DFT results

| Formula | Space group | Method | Remark | Result |
|---|---|---|---|---|
| W3MoS8 | P-6m2 | r2SCAN and r2SCAN+rVV10 | signs depend on the cell's orientation | ions' part of the Pockels coefficient (r22) 0.02 pm/V |
| NaBaIrH6 | F-43m | r²SCAN | signs depend on the cell's orientation | ions' part of the Pockels coefficient (r41) 1.49 pm/V |
| melilite-type Na2LiBe2F7 | - | r²SCAN | signs depend on the cell's orientation | ions' part of the Pockels coefficient (r41) 0.24 pm/V; ions' part of the Pockels coefficient (r63) -0.05 pm/V |
| sulfur | P3221 | r2SCAN and r2SCAN+rVV10 | signs depend on the cell's orientation | ions' part of the Pockels coefficient (r11) -0.18 pm/V; ions' part of the Pockels coefficient (r41) -0.06 pm/V |
| SrGa2O4 | P21 | r²SCAN | signs depend on the cell's orientation | ions' part of the Pockels coefficient (r32) -1.02 pm/V; ions' part of the Pockels coefficient (r22) -0.99 pm/V; ions' part of the Pockels coefficient (r12) -0.76 pm/V; ions' part of the Pockels coefficient (r52) 0.69 pm/V; ions' part of the Pockels coefficient (r43) -0.43 pm/V; ions' part of the Pockels coefficient (r61) 0.46 pm/V |
| Ag2Al2Te3S | C2 | r2SCAN and r2SCAN+rVV10 | signs depend on the cell's orientation | ions' part of the Pockels coefficient (r43) -0.70 pm/V; ions' part of the Pockels coefficient (r63) -0.60 pm/V; ions' part of the Pockels coefficient (r12) 0.77 pm/V; ions' part of the Pockels coefficient (r32) -0.27 pm/V; ions' part of the Pockels coefficient (r52) -0.28 pm/V; ions' part of the Pockels coefficient (r41) -0.24 pm/V |
| α-barium pentafluoroaluminate | - | r²SCAN | signs depend on the cell's orientation | ions' part of the Pockels coefficient (r52) 0.59 pm/V; ions' part of the Pockels coefficient (r41) 0.50 pm/V; ions' part of the Pockels coefficient (r63) 0.24 pm/V |
| Ag2BeSiSe4 | I-4 | r²SCAN | signs depend on the cell's orientation | ions' part of the Pockels coefficient (r41) -1.06 pm/V; ions' part of the Pockels coefficient (r63) -0.64 pm/V; ions' part of the Pockels coefficient (r13) -0.01 pm/V; ions' part of the Pockels coefficient (r51) 0.32 pm/V |